First-principles data

a-SiO2 with a low mass density, reaction Si-O + H2O → Si-OH + H-O of one molecule with one Si-O bond, at one 1.63 Å bond picked for a low transition state, with the attacked Si bonded to 4 O, and the leaving O to 2 Si at an angle of 125° to the bond, in the product by r2SCAN+rVV10 (remark: the glass is a bond-switching model) → distance between the attacked Si and the leaving O 2.81 Å, Si(attacked)–O(molecule) distance 1.61 Å, distance between the O of the molecule and the transferred H 2.76 Å, internuclear distance r from the migrating H to the leaving-group O 0.97 Å